Simulation summary

Task: estimate the r2SCAN+rVV10 result for RuCpEt(CO)2 adsorbed on W(110), with half a layer of O in threefold hollows (2×1) (coverage 0.88 per nm², intact).
Answer: shortest C(adsorbate)-W(surface) bond length 2.26 Å, shortest O(adsorbate)-W(surface) bond length 2.17 Å, largest-magnitude change in C-O bond length on adsorption (signed) 0.159 Å, largest-magnitude change in Ru-C bond length on adsorption (signed) 0.063 Å and largest Δd(C-C) on adsorption -0.019 Å